DFT results

The reaction [C2H5S]* + MoO2Cl2 → Cl* + [C2H5S]MoO2Cl at a full inhibitor layer of ethanethiol (bound by EtSH → C2H5S* + ½ H2; 5.0 per nm²) on clean TiN(100) surface (1.78 nm² periodic slab, gas held at 10 Pa) was studied in transition-state theory on rev-vdW-DF2//r²SCAN+rVV10 (remark: not checked against measurements; an upper limit; with estimated vibrations), where its lg of the reactive collision probability at the surface at 400 °C equals 0.0. The reaction O-H* + MoCl5 → O-MoCl4* + HCl at a full inhibitor layer of ethanol (bound by EtOH + OH* → C2H5O* + H2O; 5.9 per nm²), less one molecule per cell, on amorphous HfO2 with 6.7 OH per nm² (1.19 nm² cell, gas at 10 Pa) was studied in transition-state theory on optB88-vdW//r²SCAN+rVV10 (remark: not checked against measurements; from a constrained structure, not a true saddle; one patch of a glass that a learned potential made; with estimated vibrations), where its lg of the reactive collision probability at the surface at 400 °C equals -3.7. The reaction [C2H5O]* + Mo(PhEt)2 → [C2H5O]Mo(PhEt)* + PhEt (Mo(PhEt)2 = bis(ethylbenzene)molybdenum) at a full inhibitor layer of ethanol (bound by EtOH + OH* → C2H5O* + H2O; 5.4 per nm²), less one molecule per cell, on a-Al2O3 slab with 7.2 surface OH per nm² (1.11 nm² periodic slab, gas held at 10 Pa) was studied in transition-state theory on rev-vdW-DF2//r²SCAN+rVV10 (remark: not checked against measurements; from a constrained structure, not a true saddle; one patch of a glass that a learned potential made; the slab has a lower form; the top may be a constrained point on the way into the layer; with estimated vibrations), where its lg of the reactive collision probability at the surface at 250 °C equals -29.5. The reaction Ru(tmm)(CO)3 → Ru(tmm)(CO)2* + CO (Ru(tmm)(CO)3 = tricarbonyl(trimethylenemethane)ruthenium) at a full inhibitor layer of acetic acid (bound by AcOH + OH* → C2H3O2* + H2O; 4.5 per nm²), less one molecule per cell, on hydroxylated m-ZrO2(-111) with 4.5 bridging OH/nm² (1.33 nm² periodic slab, gas held at 10 Pa) was studied in transition-state theory on ωB97M-V//r²SCAN+rVV10 (remark: not checked against measurements; no saddle was found; the products lie above the transition state; with estimated vibrations), where its lg of the reactive collision probability at the surface at 250 °C equals -11.3. The reaction HfCpCl3 → Hf(C5H5)Cl2* + Cl* (HfCpCl3 = trichloro(cyclopentadienyl)hafnium) on bare C54-TiSi2(001) slab (1.57 nm² periodic slab, gas held at 10 Pa) was studied in transition-state theory on r²SCAN+rVV10 (remark: this method missed its lab check on sticking probabilities; an upper limit; no saddle was found; the slab has a lower form), where its lg of the reactive collision probability at the surface at 250 °C equals 0.0. Within transition-state theory on r²SCAN+rVV10, the reaction MoCl5 → MoCl4* + Cl* at a full inhibitor layer of bis(dimethylamino)dimethylsilane (bound by SiMe2(NMe2)2 → SiC6H17N2* + ½ H2; 2.0 per nm²), less one molecule per cell, on clean Mo(110) surface (1.54 nm² periodic slab, gas held at 10 Pa) (remark: not checked against measurements; an upper limit; with estimated vibrations) is found to have a lg of the reactive collision probability at the surface at 400 °C of 0.0. SiBr4 + Zn(C2H5)2 → SiBr3CH2CH3 + Zn(C2H5)Br (gas-phase ligand exchange) was studied in transition-state theory with Eckart tunneling on ωB97M-V//ωB97X-D3(BJ) (remark: not checked against measurements), where its log10 of the fraction of collisions leading to reaction at 100 °C (high-pressure limit) equals -18.0, its log10 of the fraction of collisions leading to reaction at 200 °C (high-pressure limit) equals -15.5, its log10 of the fraction of collisions leading to reaction at 300 °C (high-pressure limit) equals -13.8 and its log10 of the fraction of collisions leading to reaction at 400 °C (high-pressure limit) equals -12.6. The reaction Hf(NO3)4 → HfN4O12* (with its ring open) at a full inhibitor layer of bis(dimethylamino)dimethylsilane (bound by SiMe2(NMe2)2 → SiC4H12N* + C2H6N*; 1.3 per nm²), less one molecule per cell, on clean W(110) surface (1.48 nm² periodic slab, gas held at 10 Pa) was studied in transition-state theory on optB88-vdW//r²SCAN+rVV10 (remark: not checked against measurements; an upper limit; with estimated vibrations), where its lg of the reactive collision probability at the surface at 250 °C equals 0.0. the gas-phase oxidative addition Ru(PhEt) + H2O → RuH(PhEt)(OH) (PhEt: ethylbenzene) was studied in transition-state theory with Eckart tunneling on ωB97M-V//ωB97X-D3(BJ) (ωB97X-V for some structures) (remark: this method missed its lab check on rates; needs a change of spin, so may be far slower; may be far slower at low pressure), where its log10 of the per-collision reaction probability for the singlet pathway at 100 °C in the high-pressure limit equals -8.9, its log10 of the per-collision reaction probability for the singlet pathway at 200 °C in the high-pressure limit equals -8.1, its log10 of the per-collision reaction probability for the singlet pathway at 300 °C in the high-pressure limit equals -7.5 and its log10 of the per-collision reaction probability for the singlet pathway at 400 °C in the high-pressure limit equals -7.1. The reaction MoO2Cl2 → MoO2Cl* + Cl* at a full inhibitor layer of trimethoxy(propyl)silane (bound by Si(nPr)(OMe)3 → SiC6H15O3* + ½ H2; 1.9 per nm²), less one molecule per cell, on bare Ru(0001) (1.57 nm² cell, gas at 10 Pa) was studied in transition-state theory on rev-vdW-DF2//r²SCAN+rVV10 (remark: not checked against measurements; an upper limit; with estimated vibrations), where its lg of the reactive collision probability at the surface at 400 °C equals 0.0. Within transition-state theory on rev-vdW-DF2//r²SCAN+rVV10, the reaction N-H* + TiBr4 → N-TiBr3* + HBr on amorphous Si3N4 with 4.3 NH2 and 4.3 NH per 100 Å² of surface (1.16 nm² periodic slab, gas held at 10 Pa) (remark: this method missed its lab check on sticking probabilities; its edge-sharing tetrahedra may be unusually reactive; one patch of a glass that a learned potential made; the saddle may be that of another motion; the slab has a lower form) is found to have a lg of the reactive collision probability at the surface at 250 °C of -0.7. Within transition-state theory on rev-vdW-DF2//r²SCAN+rVV10, the reaction O-H* + Hf(NMe2)4 → O-Hf(NMe2)3* + HNMe2 (Hf(NMe2)4 = tetrakis(dimethylamido)hafnium) on methylated a-SiO2 (SiOCH model) with 2.8 Si-CH3 and 1.4 OH per nm² (1.45 nm² periodic slab, gas held at 10 Pa) (remark: this method missed its lab check on sticking probabilities; an upper limit; no saddle was found; one patch of a glass that a learned potential made; the slab may have a lower form) is found to have a lg of the reactive collision probability at the surface at 250 °C of 0.0. the gas-phase reaction RuO4 + SiCl(OSiH3)3 → RuO3(OSi(OSiH3)3)Cl (second reactant: a molecular model of a chloride; surface modeled: silica) was studied in transition-state theory with Eckart tunneling on ωB97M-V//ωB97X-D3(BJ) (remark: not checked against measurements), where its log10 of the fraction of collisions leading to reaction at 100 °C (high-pressure limit) equals -25.3, its log10 of the fraction of collisions leading to reaction at 200 °C (high-pressure limit) equals -21.3, its log10 of the fraction of collisions leading to reaction at 300 °C (high-pressure limit) equals -18.7 and its log10 of the fraction of collisions leading to reaction at 400 °C (high-pressure limit) equals -16.8. SiH(CH3)3 + Zn(C2H5)2 → SiH(CH2CH3)(CH3)2 + Zn(C2H5)(CH3) (gas-phase ligand exchange) was studied in transition-state theory with Eckart tunneling on ωB97M-V//ωB97X-D3(BJ) (remark: not checked against measurements), where its log10 of the fraction of collisions leading to reaction at 100 °C (high-pressure limit) equals -32.5, its log10 of the fraction of collisions leading to reaction at 200 °C (high-pressure limit) equals -27.0, its log10 of the fraction of collisions leading to reaction at 300 °C (high-pressure limit) equals -23.3 and its log10 of the fraction of collisions leading to reaction at 400 °C (high-pressure limit) equals -20.7. the abstraction reaction TaF5 + CH3 → TaF4 + CH3F in the gas phase was studied in transition-state theory with Eckart tunneling on ωB97M-V//ωB97X-D3(BJ) (remark: not checked against measurements; strong spin-orbit coupling is left out), where its log10 of the fraction of collisions leading to reaction at 100 °C (high-pressure limit) equals -23.7, its log10 of the fraction of collisions leading to reaction at 200 °C (high-pressure limit) equals -19.4, its log10 of the fraction of collisions leading to reaction at 300 °C (high-pressure limit) equals -16.6 and its log10 of the fraction of collisions leading to reaction at 400 °C (high-pressure limit) equals -14.5. the gas-phase oxidative addition Ru(PhEt) + CH3OH → RuH(CH3O)(PhEt) (PhEt: ethylbenzene) was studied in transition-state theory with Eckart tunneling on ωB97M-V//ωB97X-D3(BJ) (ωB97X-V for some structures) (remark: this method missed its lab check on rates; needs a change of spin, so may be far slower; may be far slower at low pressure), where its log10 of the per-collision reaction probability for the singlet pathway at 100 °C in the high-pressure limit equals -6.7, its log10 of the per-collision reaction probability for the singlet pathway at 200 °C in the high-pressure limit equals -6.7, its log10 of the per-collision reaction probability for the singlet pathway at 300 °C in the high-pressure limit equals -6.6 and its log10 of the per-collision reaction probability for the singlet pathway at 400 °C in the high-pressure limit equals -6.6. the gas-phase reaction Ru(chd)(CO)2 + Si(OH)3(Si(OH)3) → Ru(Si(OH)3)2(chd)(CO)2 (second reactant: a molecular model of an oxygen vacancy, which is an Si-Si bond; surface modeled: silica; chd: 1,3-cyclohexadiene) was studied in transition-state theory with Eckart tunneling on ωB97M-V//ωB97X-D3(BJ) (remark: not checked against measurements; overstated, as the saddle lies below the reactants), where its log10 of the fraction of collisions leading to reaction at 100 °C (high-pressure limit) equals -4.9, its log10 of the fraction of collisions leading to reaction at 200 °C (high-pressure limit) equals -5.5, its log10 of the fraction of collisions leading to reaction at 300 °C (high-pressure limit) equals -5.9 and its log10 of the fraction of collisions leading to reaction at 400 °C (high-pressure limit) equals -6.1. the gas-phase ligand exchange BCl3 + SiH2Cl2 → BHCl2 + SiHCl3 was studied in transition-state theory with Eckart tunneling on ωB97M-V//ωB97X-D3(BJ) (remark: not checked against measurements), where its log10 of the fraction of collisions leading to reaction at 100 °C (high-pressure limit) equals -18.6, its log10 of the fraction of collisions leading to reaction at 200 °C (high-pressure limit) equals -15.8, its log10 of the fraction of collisions leading to reaction at 300 °C (high-pressure limit) equals -13.9 and its log10 of the fraction of collisions leading to reaction at 400 °C (high-pressure limit) equals -12.6. Within transition-state theory with Eckart tunneling on ωB97M-V//ωB97X-D3(BJ), the gas-phase addition MoO2Br2 + SiH2Cl2 → MoO(SiH2ClO)Br2Cl (remark: not checked against measurements; may be far slower at low pressure) is found to have a log10 of the fraction of collisions leading to reaction at 100 °C (high-pressure limit) of -17.2, a log10 of the fraction of collisions leading to reaction at 200 °C (high-pressure limit) of -14.8, a log10 of the fraction of collisions leading to reaction at 300 °C (high-pressure limit) of -13.3 and a log10 of the fraction of collisions leading to reaction at 400 °C (high-pressure limit) of -12.2. Within transition-state theory on optB88-vdW//r²SCAN+rVV10, the reaction O-H* + Hf(OtBu)4 → O-Hf(OtBu)3* + tBuOH (Hf(OtBu)4 = tetrakis(tert-butoxo)hafnium) on W native oxide, modeled as a-WO3 with 4.1 OH/nm² (1.46 nm² periodic slab, gas held at 10 Pa) (remark: r2SCAN+rVV10 missed its lab check on sticking probabilities; an upper limit; no saddle was found; one patch of a glass that a learned potential made) is found to have a lg of the reactive collision probability at the surface at 250 °C of 0.0. Within transition-state theory with Eckart tunneling on ωB97M-V//ωB97X-D3(BJ), the gas-phase ligand exchange Rh(acac)(cod) + Al(CH3)3 → Rh(CH3)(cod) + Al(acac)(CH3)2 (acac: acetylacetonate, cod: 1,5-cyclooctadiene) (remark: not checked against measurements; in ωB97M-V at 300 °C it's limited by collisions, so only an upper bound; one step's saddle wasn't found in DFT; overstated, as the saddle lies below the reactants) is found to have a log10 of the fraction of collisions leading to reaction at 100 °C (high-pressure limit) of 0.0, a log10 of the fraction of collisions leading to reaction at 200 °C (high-pressure limit) of 0.0, a log10 of the fraction of collisions leading to reaction at 300 °C (high-pressure limit) of -0.3 and a log10 of the fraction of collisions leading to reaction at 400 °C (high-pressure limit) of -1.0. Within transition-state theory with Eckart tunneling on ωB97M-V//ωB97X-D3(BJ), the gas-phase protolysis SiCl(CH3)3 + HI → SiI(CH3)3 + HCl (remark: this method missed its lab check on rates) is found to have a log10 of the fraction of collisions leading to reaction at 100 °C (high-pressure limit) of -25.7, a log10 of the fraction of collisions leading to reaction at 200 °C (high-pressure limit) of -21.0, a log10 of the fraction of collisions leading to reaction at 300 °C (high-pressure limit) of -18.0 and a log10 of the fraction of collisions leading to reaction at 400 °C (high-pressure limit) of -15.8. Within transition-state theory with Eckart tunneling on ωB97M-V//ωB97X-D3(BJ), TiBr4 + Al(C2H5)3 → Ti(C2H5)Br3 + Al(C2H5)2Br (gas-phase ligand exchange) (remark: not checked against measurements; overstated, as the saddle lies below the reactants) is found to have a log10 of the fraction of collisions leading to reaction at 100 °C (high-pressure limit) of -4.4, a log10 of the fraction of collisions leading to reaction at 200 °C (high-pressure limit) of -4.8, a log10 of the fraction of collisions leading to reaction at 300 °C (high-pressure limit) of -5.0 and a log10 of the fraction of collisions leading to reaction at 400 °C (high-pressure limit) of -5.2. the gas-phase reaction Hf(CH3O)3Cp + cyclo[OSiH2OSiH2OSiH2] → Hf(OSiH2OSiH2OSiH2(cyclo[CHCHCHCHCH]))(CH3O)3 (second reactant: a molecular model of a siloxane ring of three Si; surface modeled: silica) was studied in transition-state theory with Eckart tunneling on ωB97M-V//ωB97X-D3(BJ) (remark: not checked against measurements), where its log10 of the fraction of collisions leading to reaction at 100 °C (high-pressure limit) equals -24.6, its log10 of the fraction of collisions leading to reaction at 200 °C (high-pressure limit) equals -20.8, its log10 of the fraction of collisions leading to reaction at 300 °C (high-pressure limit) equals -18.3 and its log10 of the fraction of collisions leading to reaction at 400 °C (high-pressure limit) equals -16.5.